DFT results

r2SCAN+U gives orthorhombic W3Ta2OsGa2Mg2Sr2Ba8O30 in Immm a high-frequency dielectric constant of 6.43, a minimum optical vibrational frequency of 62 cm^-1, an ω_max(Γ) with LO–TO splitting of 821 cm^-1, a maximum principal value of the tungsten Born effective charge tensor of 17.24 e and a highest principal index of refraction of 3.00.

r2SCAN predicts that Mg3TaON3 in R3m has a density ρ of 6.49 g/cm^3, a ΔE vs. competing phases of 54 meV atom⁻¹ and a crystal binding energy relative to isolated atoms of 5.47 eV/atom.

r2SCAN+D4 predicts that BiAuTe3 in R3m has an elastic shear modulus of 17 GPa and a Young's modulus E of 46 GPa.

an optimally tuned hybrid (PBE-based) gives rhombohedral Zn7O6S in R3 a SR exact-exchange weight from optimal tuning of 33.3 % and a spread Ω of the Wannier function used in the optimal tuning of 1.84 Å².

r2SCAN gives the (001) surface of Re4Os4Ge3Si10 in C2/c (remark: may be polar) a surface formation energy of 2.0 J/m2.

r2SCAN predicts that monoclinic V5PS3 in Cm has a net transport spin polarization along the majority-spin direction of 0.00 %, a min. plasma freq. over all directions of 1.39 eV, a maximum plasma frequency over all directions of 2.18 eV, a ρλ product of 31.7 10⁻¹⁶ Ω m², a resistivity times electron mean free path along the axis where the product is smallest of 21.3 10⁻¹⁶ Ω m² and a worst-axis ρλ product of 50.0 10⁻¹⁶ Ω m².

r2SCAN gives Ca2AlO4 in I4/mmm a density ρ of 3.54 g/cm^3, a ΔE vs. competing phases of 86 meV atom⁻¹, a crystal binding energy relative to isolated atoms of 5.70 eV/atom and a DOS at EF of 0.40 per eV per atom.

HSE06 gives TaNb3B4O16 in P-4m2 a theoretical band gap of 4.4 eV.

Boltzmann equation in r2SCAN, with Fe's mass set to 140 gives tetragonal Ga3Fe2N5 in I-4m2 (temperature: 300, mass of: Fe, mass: 140.0) (remark: without scattering by spins) a b-axis lattice thermal conductivity at room temperature (BTE, r2SCAN) with the atomic mass of one element changed of 77.83 W m-1 K-1 and a κph ∥ c (300 K, phonon BTE, DFT-r2SCAN, modified mass for one element) of 49.74 W m-1 K-1.

Boltzmann equation in r2SCAN, with Cu's mass set to 6.9 gives tetragonal AlBe2CuS4 in I-4 (temperature: 300, grain: 20, mass of: Cu, mass: 6.9) a share of κ_lat due to interband phonon tunnelling at room temperature (r2SCAN, Boltzmann equation, mass substitution on one element) of 0.16 %, a four-phonon contribution to the total scattering rate of heat-carrying phonons at room temperature with one element's mass modified (BTE, r2SCAN) of 6.9 %, a mean free path Λ50 at which the normalized cumulative κ_lat reaches 0.5 (r²SCAN BTE, one element's mass modified, T = 300 K) of 207.3 nm, a lattice thermal conductivity along the a axis at room temperature from the Boltzmann transport equation in r2SCAN with the atomic mass of one element changed of 55.68 W m-1 K-1, a b-axis lattice thermal conductivity at room temperature (BTE, r2SCAN) with the atomic mass of one element changed of 55.68 W m-1 K-1 and a κph ∥ c (300 K, phonon BTE, DFT-r2SCAN, modified mass for one element) of 52.25 W m-1 K-1.

r2SCAN predicts that Mg16Cr3S19 in R3 (remark: the magnetic order is undecided) has a maximum local magnetic moment of 3.53 Bohr magnetons, a net magnetization of 0.21 T and an energy change from FM to the most stable non-FM ordering of 0.0 meV per magnetic atom.

r2SCAN predicts that hexagonal W5Nb3Ti2Si8N22 in P-6m2 has a ratio of the second-largest to the largest principal plasma energy of 1, a solar absorptivity of a planar surface of 64 %, a visible light transmittance of a film 200 nm thick of 1 %, a LSPR quality factor −ε′/ε″ (λ = 555 nm) of 0.00, a reflectance at 555 nm of 27 % and a variation of reflectance R with polarisation at 555 nm of 16 points.

HSE06 gives Zr10Ni10Cu3Sn4Bi9 in R3 a theoretical Eg^dir of 0.64 eV.

r2SCAN, for the best-conducting or the mean polarisation gives tetragonal Bi3Ho8O8Te in P4/mmm a ħω_p of the lowest plasmon (most conductive polarisation or polarisation average) of 2.07 eV.

r2SCAN predicts that orthorhombic Al4AgCs3O8 in Pca21 has a theoretical Eg^dir of 2.66 eV.

r2SCAN predicts that Cs3SbF6 in R3 has a r2SCAN high-frequency relative permittivity of 2.41.

r2SCAN gives trigonal Co2FeSi6 in P-3m1 an elastic shear modulus of 65 GPa and a Young's modulus E of 173 GPa.

r2SCAN with independent particles and HSE06's gap, at 589 nm predicts that orthorhombic Ti2Cs3S2Br7 in Cmcm has a Δn at 589 nm (for hν < direct Eg) of 0.423 and a sub-direct-gap refractive index n(589 nm) of 2.30.

r2SCAN+rVV10 predicts that trigonal SnMg2Sb2 in P-3m1 has a ΔEf of -0.3 eV/atom.

r2SCAN gives BaCu in P63/mmc a bulk elastic modulus of 18 GPa.

r2SCAN+D4 gives a (110)-oriented surface of orthorhombic HBr (hydrogen bromide) in Pnma a surface formation energy of 0.1 J/m2.

LDA gives monoclinic ZrScLaBaO6 in C2/m a bulk elastic modulus of 173 GPa.

DD-RSH-CAM with spin-orbit coupling gives tetragonal HfOS (hafnium oxysulfide) in P4/nmm a theoretical band gap of 1.9 eV.

PBEsol predicts that Ti2Tc5Ge2 in P3m1 has a bulk elastic modulus of 242 GPa.